Calculated properties

r²SCAN+rVV10 with HSE06 band edges gives Si3N4 (10-10) [P31c] on a FeP2 (001) [Pnnm] substrate a band offset VBM(Si3N4) − VBM(FeP2) of -1.04 eV and a band offset CBM(Si3N4) − CBM(FeP2) of 3.49 eV.
r²SCAN+rVV10 with HSE06 band edges predicts that Cs2PtC2 (10-10) [P-3m1] on an As2O5 (100) [P212121] substrate has a band offset VBM(Cs2PtC2) − VBM(As2O5) of 2.18 eV and a band offset CBM(Cs2PtC2) − CBM(As2O5) of -0.0943 eV.
r²SCAN+rVV10 with HSE06 band edges predicts that a Ta5N6 (10-12) [P63/mcm]/CaSb2O6 (10-11) [P-31m] stack (remark: this method failed a lab check: a barrier's change between two metals on one substrate) has a ΦBn of 0.291 eV and a ΦBp of 4.51 eV.
r²SCAN+rVV10 with HSE06 band edges predicts that a Pt (111) [Fm-3m]/Li2Se (111) [Fm-3m] stack (remark: this method failed a lab check: a barrier's change between two metals on one substrate) has a ΦBn of 1.58 eV and a ΦBp of 2.10 eV.
r²SCAN+rVV10 gives VN (100) [Fm-3m] deposited on Ti2N (110) [P42/mnm], lattice match 4 a work of separation W_sep of 4.10 J/m^2, a shortest interatomic distance across the interface of 1.89 Å and a contact potential difference Φ(VN) − Φ(Ti2N) of 0.177 eV.
r²SCAN+rVV10 gives Hf2Si (001) [I4/mcm] deposited on CaS (100) [Fm-3m] a shortest interatomic distance across the interface of 2.80 Å and an interface dipole Δ of 2.42 eV.
r²SCAN+rVV10 predicts that Fm-3m Th(100) on Fm-3m SrO(100) (remark: this method failed a lab check: work of separation) has a work of separation W_sep of 1.43 J/m^2.
PBEsol predicts that ErOs (Pm-3m) has a shear modulus G of 58 GPa and a tensile modulus of 155 GPa.
r²SCAN predicts that hexagonal Hf5AlSn3 (P63/mcm, #193) has a shear modulus G of 75 GPa.
r²SCAN+rVV10 with HSE06 band edges gives a MnPt (001) [P4/mmm]/BaZrO3 (100) [Pm-3m] stack (remark: this method failed a lab check: a barrier's change between two metals on one substrate) a ΦBn of 0.626 eV and a ΦBp of 4.05 eV.
r²SCAN+rVV10 predicts that Im-3m Mo(110) on I41/amd ZrSiO4(110) has a shortest interatomic distance across the interface of 2.08 Å and an interface dipole Δ of 0.0879 eV.
r²SCAN+rVV10 predicts that Fm-3m KCl(110) on R-3m RbSmSe2(10-14), fit 2 has a work of separation W_sep of 0.368 J/m^2, a shortest interatomic distance across the interface of 2.91 Å and an interface dipole Δ of -0.937 eV.
r²SCAN+rVV10 with HSE06 band edges gives LaN (100) [Fm-3m] on a Bi4Ge3O12 (100) [I-43d] substrate a band offset VBM(LaN) − VBM(Bi4Ge3O12) of 3.05 eV and a band offset CBM(LaN) − CBM(Bi4Ge3O12) of -0.894 eV.
r²SCAN+rVV10 predicts that Mo (110) [Im-3m] deposited on HfO2 (10-1) [P21/c] has a shortest interatomic distance across the interface of 2.01 Å and an interface dipole Δ of 1.10 eV.
r²SCAN+rVV10 with HSE06 band edges gives Pr2O3 (0001) [P-3m1] on a GaAs (111)B [F-43m] substrate (remark: 4f levels left out) a band offset VBM(Pr2O3) − VBM(GaAs) of -2.16 eV and a band offset CBM(Pr2O3) − CBM(GaAs) of 1.73 eV.
r²SCAN+rVV10 with HSE06 band edges predicts that BaZnF4 (010) [Cmc21] on a K2PdCl4 (201) [P4/mmm] substrate has a band offset VBM(BaZnF4) − VBM(K2PdCl4) of -2.29 eV and a band offset CBM(BaZnF4) − CBM(K2PdCl4) of 1.83 eV.
r²SCAN+rVV10 predicts that Fm-3m Li2Se(111) on F-43m CuI(111)B, fit 3 has a work of separation W_sep of 0.453 J/m^2, a shortest interatomic distance across the interface of 2.29 Å and an interface dipole Δ of -0.950 eV.
r²SCAN+rVV10 predicts that C (0001) [P63/mmc] deposited on Ir4Si5 (10-1) [P21/m] has a work of separation W_sep of 0.416 J/m^2, a shortest interatomic distance across the interface of 3.00 Å and a contact potential difference Φ(C) − Φ(Ir4Si5) of -0.502 eV.
r²SCAN+rVV10 predicts that tetragonal La14P12Br3 (I4/m, #87) has a volume per atom of 28.7 A^3/atom.
r²SCAN gives orthorhombic NdPtAl (Pnma, #62) a ΔHf of -1.15 eV per atom.
r²SCAN gives orthorhombic Zr3P(023) surface (Cmcm, #63) a work function of 3.77 eV.
r²SCAN+rVV10 gives AlF3 (10-14) [R-3c] deposited on Sr2Ta2O7 (010) [Cmcm] a work of separation W_sep of 1.04 J/m^2, a shortest interatomic distance across the interface of 1.95 Å and an interface dipole Δ of 4.77 eV.
r²SCAN predicts that hexagonal PrCdGa (P-62m, #189) has a ρ of 7.42 g/cm3, an energy relative to competing phases of 9 meV per atom and an electronic density of states at the Fermi level N(EF) of 0.13 per eV per atom.
r²SCAN+rVV10 with HSE06 band edges predicts that ML PtSe2 on a Ta2Se electrode (remark: this method failed a lab check: a barrier's change between two contacts, against spectra) has a ΦBn of 0.407 eV and a ΦBp of 1.33 eV.